rhombohedral BaTiO3 by PBE -> relative total energy (P4mm phase taken as zero) -2.91 meV per atom